DFT results

Calculations on a surface Cu atom (bonded to 9 Cu, and to Al of the adsorbate; level with the adsorbate-free surface's top heavy atom) beside reacted AlH3(NMe3) (split into C3H11AlN (on Cu) and H (on Cu)) on bare Cu(111) (coverage 1.14 per nm²) with RPBE ΔSCF on r2SCAN+rVV10 geometries (remark: its lab check passed, but had no case like this; other products may be lower) yield a core-level Cu 2p3/2 binding energy (from the Fermi level, calibrated to one measured line) of 932.83 eV and a core-level Cu 2p3/2 binding-energy shift (relative to the substrate's own line) of 0.02 eV.